First-principles data

HSE06 predicts that Hf4ZrTiN4 (P2/m) has a theoretical energy band gap of 0.00 eV.